First-principles data

Crystal  Case  Functional  Remark  ΔE‡ relative to the separated reactants [eV]
clean (110) surface of molybdenum  reaction [CH3S]* + MoCl5 → Cl* + [CH3S]MoCl4 at a full inhibitor layer of methanethiol (bound by MeSH → CH3S* + ½ H2; 7.8 per nm²), 1.54 nm² supercell  r2SCAN+rVV10  not checked against measurements; from a constrained structure, not a true saddle  -0.91